formula, symmetry, case, method, remark, isotropic hyperfine coupling to arsenic-75 [MHz], ⁷⁵As dipolar hyperfine coupling A_dip (A∥ = A_iso + 2A_dip) [MHz]
zinc-blende GaAs, F-43m, "arsenic–gallium defect pair (As_Ga–Ga_As), charge +1, spin 1/2, about Cs symmetry, nucleus: As with 4 Ga at 2.44 to 2.48 Å, 3.98 Å from the atom with the most spin, mean of 2 alike", DFT-HSE06, probably depends on the cell's size; sensitive to the k-mesh; the isotropic part lacks core polarization; in a test radical the isotropic part was over 25% off the all-electron value, 46.0, 27.0